Computed values

With r2SCAN+rVV10 with HSE06 band edges, we obtain for a WTeS/MoSi2N4 van der Waals heterostructure (remark: this method failed a lab check: barrier for holes) a valence band offset of MoSi2N4 with respect to WTeS of 0.0339 eV.

Calculations on a calcium iodide/antimony telluride van der Waals heterostructure with r2SCAN+rVV10 with HSE06 band edges (remark: this method failed a lab check: barrier for holes) yield a valence band offset of Sb2Te3 with respect to CaI2 of 1.94 eV.

Calculations on a tungsten ditelluride/MoxW1−xS2 (x = 0.25) van der Waals heterostructure with r2SCAN+rVV10 with HSE06 band edges (remark: this method failed a lab check: barrier for holes) yield a valence band offset of Mo0.25W0.75S2 with respect to WTe2 of -1.19 eV.

Calculations on InSe on Cu2WS4 with r2SCAN+rVV10 with HSE06 band edges (remark: this method failed a lab check: barrier for holes) yield a valence band offset of Cu2WS4 with respect to InSe of 0.124 eV.

With r2SCAN+rVV10 with HSE06 band edges, we obtain for a magnesium bromide/germanium selenide van der Waals heterostructure (remark: this method failed a lab check: barrier for holes) a valence band offset of GeSe with respect to MgBr2 of 3.09 eV.

Calculations on a PtSSe/MoxW1−xS2 (x = 0.5) van der Waals heterostructure with r2SCAN+rVV10 with HSE06 band edges (remark: this method failed a lab check: barrier for holes) yield a valence band offset of Mo0.5W0.5S2 with respect to PtSSe of -0.0188 eV.

Calculations on PtTeS on MoTeS with r2SCAN+rVV10 with HSE06 band edges (remark: this method failed a lab check: barrier for holes) yield a valence band offset of MoTeS with respect to PtTeS of 0.172 eV.

With r2SCAN+rVV10 with HSE06 band edges, we obtain for a MoxW1−xTe2 (x = 0.5)/molybdenum sulfide selenide van der Waals heterostructure (remark: this method failed a lab check: barrier for holes) a valence band offset of MoSeS with respect to Mo0.5W0.5Te2 of -1.28 eV.

With r2SCAN+rVV10 with HSE06 band edges, we obtain for a MoxW1−xS2 (x = 0.75)/hafnium disulfide van der Waals heterostructure (remark: this method failed a lab check: barrier for holes) a valence band offset of HfS2 with respect to Mo0.75W0.25S2 of -0.701 eV.

With r2SCAN+rVV10 with HSE06 band edges, we obtain for a MoSeTe/platinum diselenide van der Waals heterostructure (remark: this method failed a lab check: barrier for holes) a valence band offset of PtSe2 with respect to MoSeTe of -0.700 eV.

With r2SCAN+rVV10 with HSE06 band edges, we obtain for a copper tungsten sulfide/MoSi2N4 van der Waals heterostructure (remark: this method failed a lab check: barrier for holes) a valence band offset of MoSi2N4 with respect to Cu2WS4 of 0.402 eV.

With r2SCAN+rVV10 with HSE06 band edges, we obtain for a hafnium diselenide/tungsten ditelluride van der Waals heterostructure (remark: unreliable, as it has next to no gap; this method failed a lab check: barrier for holes) a valence band offset of WTe2 with respect to HfSe2 of 1.06 eV.